Calculated properties

formula & symmetry & system & method & remark & surface energy per unit area [J m-2] \\
\hline
Y₃IrAu₂In₃ & P6̄2m & (101̄0) slab, 13.2 Å thick film & DFT-PBEsol & - & 1.40 \\
Y₅Ir₄Ni & P4/mmm & (110) slab, 7.1 Å thick film & BLYP & doubtful: it includes the strain energy of another functional's geometry & 1.08 \\
Ba2AgCu & R3m & (11-20) surface, 4.6 Å film & DFT-r2SCAN & - & 0.52 \\
Sc₂SnN & R3̄m & (112̄0) slab, 4.9 Å thick film & SevenNet-l3i5 (machine-learned potential) & - & 1.07 \\
CoAg₃Cu₂ & P3m1 & (112̄0) slab, 4.1 Å thick film & EAM (force field) & - & 1.35 \\
ordered AlP₀.₈Sb₀.₂ & I4̄ & (100) slab, 8.8 Å thick film & SCAN+rVV10 & doubtful: it includes the strain energy of another functional's geometry & 1.75 \\
YbNi2Ge2 & I4/mmm & (100) surface, 4.0 Å film & rev-vdW-DF2 & doubtful: it includes the strain energy of another functional's geometry & 1.31 \\
AlBN₂ & P4̄m2 & (100) slab, 4.2 Å thick film & DFT-PBEsol & - & 2.49 \\
TiNiGa & P6̄2m & (101̄0) slab, 17.4 Å thick film & DFT-r2SCAN & - & 2.37 \\
ordered Hg₀.₇₅Zn₀.₂₅Se & I4̄2m & (100) slab, 9.0 Å thick film & GAM & doubtful: it includes the strain energy of another functional's geometry & 0.36 \\
LiScIrSb & F4̄3m & (110) slab, 4.5 Å thick film & HISS & doubtful: it includes the strain energy of another functional's geometry & 1.24 \\
Ag₃Cu₄ & R3̄m & (112̄0) slab, 6.8 Å thick film & WC & doubtful: it includes the strain energy of another functional's geometry & 1.50 \\